Calculated properties

Task: estimate the r²SCAN result for Ge5C7 [Cm] ((010)-plane biaxial strain: -1.5%).
Answer: longest C–neighbour distance in the first coordination sphere 2.209 Å and lattice strain perpendicular to the (010) planes 0.758 %

Q: What does GGA-PBEsol give for W2C [Pbcn] (+1.6% uniaxial strain along [001])?
A: The longest C–neighbour distance in the first coordination sphere is 2.116 Å and the strain averaged over the two transverse directions is -0.463 %.

Q: What does r²SCAN give for Nb6SiC2N3 [Amm2]?
A: The longest C–neighbour distance in the first coordination sphere is 2.296 Å.

Q: What does GGA-PBEsol give for CSi7 [Amm2] (under uniaxial strain of +1% in the [010] direction)?
A: The longest C–neighbour distance in the first coordination sphere is 2.112 Å and the strain averaged over the two transverse directions is -0.276 %.

Task: estimate the GGA-PBEsol result for Ta3Hf3BC5 [Cm] ((001)-plane biaxial strain: -0.8%).
Answer: longest C–neighbour distance in the first coordination sphere 2.306 Å and lattice strain perpendicular to the (001) planes 0.475 %

Q: What does r²SCAN give for Re4Y2SiGeC2 [Amm2] (under an applied pressure of 6 GPa)?
A: The longest C–neighbour distance in the first coordination sphere is 1.932 Å and the change in cell volume is -2.588 %.

Task: estimate the GGA-PBE result for TaSi3C2Ge2 [Pm] (under uniaxial strain of +0.8% in the [100] direction).
Answer: longest C–neighbour distance in the first coordination sphere 1.891 Å

Q: What does GGA-PBEsol give for Ti8CN3 [C222] ((001)-plane biaxial strain: +3%)?
A: The longest C–neighbour distance in the first coordination sphere is 2.091 Å and the lattice strain perpendicular to the (001) planes is -2.224 %.

Task: estimate the r²SCAN result for GeSi3C6 [Cm] (+2.4% biaxial strain in the (010) plane).
Answer: longest C–neighbour distance in the first coordination sphere 1.646 Å and lattice strain perpendicular to the (010) planes -2.589 %

Task: estimate the GGA-PBE result for Si2CGe [Cm] (-2.4% biaxial strain in the (010) plane).
Answer: longest C–neighbour distance in the first coordination sphere 2.016 Å and lattice strain perpendicular to the (010) planes 1.702 %

Q: What does r²SCAN give for Zr3Ti3C2N4 [Cm] (+2% uniaxial strain along [010])?
A: The longest C–neighbour distance in the first coordination sphere is 2.314 Å and the strain averaged over the two transverse directions is -0.437 %.

Q: What does GGA-PBEsol give for GeSiC [Imm2] ((001)-plane biaxial strain: -1%)?
A: The longest C–neighbour distance in the first coordination sphere is 2.026 Å and the lattice strain perpendicular to the (001) planes is 0.973 %.

Task: estimate the GGA-PBEsol result for LiC [Immm] ((001)-plane biaxial strain: +1.2%).
Answer: longest C–neighbour distance in the first coordination sphere 1.260 Å and lattice strain perpendicular to the (001) planes -0.402 %

Task: estimate the GGA-PBE result for Sn2CO6 [C222].
Answer: longest C–neighbour distance in the first coordination sphere 1.396 Å

Q: What does GGA-PBE give for W3NbC4 [Imm2] ((100)-plane biaxial strain: -3%)?
A: The longest C–neighbour distance in the first coordination sphere is 2.229 Å and the lattice strain perpendicular to the (100) planes is 2.254 %.

Q: What does r²SCAN give for PbSi4CGe4 [Imm2] ((001)-plane biaxial strain: +3%)?
A: The longest C–neighbour distance in the first coordination sphere is 2.114 Å and the lattice strain perpendicular to the (001) planes is -2.619 %.

Q: What does GGA-PBE give for InTi2CN2 [Cm] (under uniaxial strain of +2% in the [100] direction)?
A: The longest C–neighbour distance in the first coordination sphere is 2.298 Å and the strain averaged over the two transverse directions is -0.564 %.

Task: estimate the GGA-PBEsol result for Ti4CN3 [Pmmm] (under an applied pressure of 6 GPa).
Answer: longest C–neighbour distance in the first coordination sphere 2.114 Å and change in cell volume -1.950 %

Q: What does GGA-PBE give for Sn2CSe6 [C222]?
A: The longest C–neighbour distance in the first coordination sphere is 2.010 Å.